DFT results

With rev-vdW-DF2, we obtain for the reaction Ru(CH3NC(CH3)NCH2)(Me-amd)(CO)2* → Ru(Me-amd)(CO)2* + CH3NC(CH3)NCH2* on Al/Ru-terminated RuAl(110) (Me-amd: N,N'-dimethylacetamidinate) (remark: the barrier may be far too high, as the path may not begin at the reactant's lowest pose) a transition-state Ru–N bond length for the bond being broken of 3.28 Å, an abs(ν_imag) at the TS, rigid slab of 60 cm-1, a net QTAIM charge on the adsorbate in the transition state of -2.04 e and a ZPVE correction to the forward barrier height of 0.03 eV.